1. ferroelectric orthorhombic zirconium dioxide, Ce_Zr: r2SCAN meta-GGA unpaired electrons (charge +2) 0.0, unpaired electrons (charge 0) 0.0, unpaired electrons (charge -1) 1, local moment on the Ce atom (charge -1, in its PAW sphere) 0.89 μB
2. pristine Ru(0001), MoCl5 adsorbed on a full inhibitor layer of trimethoxy(propyl)silane (bound by Si(nPr)(OMe)3 → SiC6H15O3* + ½ H2; 1.9 per nm²), less one molecule per cell,, slab cell with a surface area of 1.57 nm²: optB88-vdW//r2SCAN+rVV10 (remark: not checked against measurements) molecular adsorption energy (negative if bound) -5.41 eV
3. the gas-phase dissociative electron attachment e⁻ + Ga(CF3)3 → Ga(CF3)2⁻ + CF3: B2GP-PLYP-D3(BJ)//ωB97X-D3(BJ) (remark: not checked against measurements) thermochemical threshold energy at 0 K 0.11 eV
4. gas-phase electron-impact dissociative ionization e + SiFBrI2 → SiFI2⁺ + Br + 2e: PBE0-D3(BJ)//ωB97X-D3(BJ) (remark: not checked against measurements) thermochemical threshold energy at 0 K 11.37 eV
5. PtCaAs (I41md, tetragonal), after r2SCAN structural relaxation: DFT (PBEsol) product ρλ of resistivity and mean free path (constant mean free path, along a) 19.2 ×10⁻¹⁶ Ω m², product ρλ of resistivity and mean free path (constant mean free path, along c) 47.6 ×10⁻¹⁶ Ω m², product ρλ of resistivity and mean free path (constant mean free path, from the conductivity's mean over directions) 24.0 ×10⁻¹⁶ Ω m²
6. amorphous oxide of In and Ga in the atomic ratio 3:1, Ga atom (bonded to 4 O at 1.84 to 1.88 Å), undefected host, quenched structure no. 4: r2SCAN meta-GGA (remark: such values missed their lab check; a learned potential made the glass) quadrupole coupling C_Q of ⁷¹Ga 17.5 MHz, field-gradient asymmetry η 0.28
7. the fcc Cu(111) / 7.5 H atoms per nm² / fcc Cu(111) junction, listed from the bottom up, close-packed rows parallel, the two leads aligned: PBEsol + Landauer transport (remark: the same calculation in r2SCAN missed its lab check on sharp joins of pure metals; an idealized interface) specific resistance 0.135 fΩ m², mean electron reflection probability 13.1 %, Landauer conductance per area 0.9688 ×10¹⁵ S/m²
8. 180-degree domain wall lying in (010) in ferroelectric Pca21 HfO2, with polar layers in register and the tetragonal pattern intact, strained -2% biaxially in the plane normal to the polar axis: DFT (PBEsol) (remark: not checked against measurements) wall energy 472.8 mJ/m², barrier for the whole wall to move one step (with oxygen staying in its cation tetrahedron) 40.8 mJ/m², change in polarization across the wall (with oxygen staying in its cation tetrahedron) 120.9 μC/cm²
9. Si(100)-(2×1) slab, one OH plus one H per dimer, every OH on the same row side, etch step (*Si)2(*SiH)Si(OH) + HF(g) + HF(g) → (*Si)(*SiH)SiF(OH) + *SiH + HF(g) (HF breaking the Si-Si back bond, with a second HF as the proton's relay), A = 1.18 nm² per surface cell: r2SCAN+rVV10 zero-point correction to the activation barrier (from the adsorbed state) -0.18 eV, zero-point correction to the transition-state energy (relative to the separated reactants) 0.00 eV, zero-point correction to the co-adsorption energy of both molecules before reaction 0.18 eV, zero-point correction to the reaction energy (from the separated reactants to the separated products) 0.04 eV
10. the gas-phase dissociation BH2(NEt2)⁺ → BH2 + NEt2⁺ (rearranged): ωB97M-V//ωB97X-D3(BJ) (remark: not checked against measurements) dissociation energy at 0 K 1.84 eV
11. low-density amorphous InGaZnO4 (5.24 g/cm³), random O atom, without defects: r2SCAN with half a core hole (remark: such values missed their lab check; a learned potential made the glass) onset of the O K-edge absorption (where the cross-section reaches 0.25 Mb, with 1 eV broadening, calibrated to ZnO's measured peak, mean over the 3 sites where it's bonded to 1 In and 2 Ga) 532.35 eV, onset of the O K-edge absorption (where the cross-section reaches 0.25 Mb, with 1 eV broadening, calibrated to ZnO's measured peak, mean over the 8 sites where it's bonded to 1 In, 1 Ga and 1 Zn) 531.92 eV, centroid of the O K-edge absorption (over 528 to 548 eV, with 1 eV broadening, calibrated to ZnO's measured peak, mean over 32 sites) 538.84 eV, centroid of the O K-edge absorption (over 528 to 548 eV, with 1 eV broadening, calibrated to ZnO's measured peak, lowest of 32 sites) 538.28 eV, centroid of the O K-edge absorption (over 528 to 548 eV, with 1 eV broadening, calibrated to ZnO's measured peak, highest of 32 sites) 539.66 eV, scatter (1σ) of the centroid of the O K-edge absorption (over 32 sites) 0.31 eV
12. (Ca, Ti) co-doped layered hexagonal AlN with 16.7% Ca and 16.7% Ti on the cation sites, layers held flat, fully relaxed Al32Ca8Ti8N48 supercell, one special quasi-random structure: r2SCAN meta-GGA (remark: the same calculation in HSE06 missed its lab check) computed band gap (counting any defect levels) 0.71 eV
13. organosilicate glass (SiCOH) with CH2 as a quarter of its bridges (modelled as Si32C16O48H32), one H2O molecule, at one cell's bottleneck, in a ring of 9 Si, 3 C and 6 O atoms, centred 0.74 Å from the nearest atom of the undisturbed glass, closest contact H to H 1.85 Å: rev-vdW-DF2 on r2SCAN+rVV10 geometries (remark: not checked against measurements; the glass is a bond-switching model) barrier to permeation (highest point of the easiest path through the glass, relative to the free gas) 0.45 eV, barrier to diffusion (highest point of the easiest path through the glass, relative to the lowest site) 0.96 eV
14. Pd2Si (P-62m), randomly placed Pd vacancies, 5.8 per 100 lattice sites, or 9% of the Pd sites, atoms at rest, averaged over directions: r2SCAN + Kubo-Greenwood on PBEsol geometries (remark: not checked against measurements; the extrapolation to zero broadening is over 20% unsure; part may come from the host's own distortion; a cell changed shape, which a film might not allow) residual resistivity 41.5 μΩ cm, residual resistivity per defect concentration 7.1 μΩ cm per % of sites
15. Ti(N(CH3)2)2(NH3)Cp adsorbed on N/Ti-terminated TiN(100): rev-vdW-DF2 shortest bond from adsorbate Ti to surface N 2.08 Å, shortest bond from adsorbate Ti to surface Ti 2.91 Å, shortest bond from adsorbate N to surface Ti 2.22 Å, longest Ti-N bond length within the adsorbate 2.27 Å, longest C-N bond length within the adsorbate 1.47 Å, longest Ti-C bond length within the adsorbate 2.57 Å
16. RbAu3Ga2 (Pnma), r2SCAN structure, axes b < c < a: r2SCAN meta-GGA mean Fermi velocity 5.55 ×10⁵ m/s